{"formula": "Ag2Bi2K2NaRb", "sg": "Pm, no. 6", "xc": "r2SCAN", "hole effective mass (harmonic mean over directions) [m_0]": 1.715, "highest Γ-point phonon frequency of the simulation cell [1/cm]": 168.7, "ΔE_mix vs. Pm K3RbAg2Bi2 and Pm Na3RbAg2Bi2 [meV atom⁻¹]": 2.662}
{"formula": "PSb3Sn2Zn2", "sg": "C2, no. 5", "xc": "r2SCAN", "remark": "doubtful: the gap is so narrow that the bands may be inverted", "hole effective mass (harmonic mean over directions) [m_0]": 0.060}